DFT results

compound	space group	functional	bulk modulus B [GPa]	expt.
CuNi3Al4	Im-3m, cubic	MACE-MPA-0 (machine-learned potential)	163	-
In2AlPAs2	Cm, monoclinic	PET-MAD-S 1.6 (machine-learned potential)	63	-
rhombohedral lithium niobate	R3c, rhombohedral	r2SCAN meta-GGA	117	bulk modulus 112 GPa
SrPb2BaHF7	Amm2, orthorhombic	SevenNet-0 (machine-learned potential)	54	-